First-principles data

r2SCAN+rVV10 gives the band of the antisymmetric N-C stretch of CH3 bonded to N (the higher in wavenumber of 2 such; one mode per cell) at the reacting site after the step O-H* + SiMe2(NMe2)2 → O-SiMe(NMe2)2* + CH4 on a-SiO2 (4.1 OH/nm²) (1.5 nm² surface cell) (remark: such values missed their lab check in r2SCAN+rVV10; one small patch, and a learned potential made the glass; the product may have lower forms) a harmonic wavenumber of 1200 cm-1.